According to r2SCAN with spin–orbit coupling, conduction electrons in SnGe4O9 in No. 5 has a Seebeck coefficient at 900 K (doping 1e+18 per cm³) of -771 μV/K, a Seebeck coefficient at 900 K (doping 1e+19 per cm³) of -572 μV/K, a Seebeck coefficient at 900 K (doping 1e+20 per cm³) of -375 μV/K and a Seebeck coefficient at 900 K (doping 1e+21 per cm³) of -181 μV/K.

At the r2SCAN with spin–orbit coupling level, conduction electrons in Ca2Ta2O7 in No. 12 shows a Seebeck coefficient at 900 K (doping 1e+18 per cm³) of -797 μV/K, a Seebeck coefficient at 900 K (doping 1e+19 per cm³) of -599 μV/K, a Seebeck coefficient at 900 K (doping 1e+20 per cm³) of -400 μV/K and a Seebeck coefficient at 900 K (doping 1e+21 per cm³) of -197 μV/K.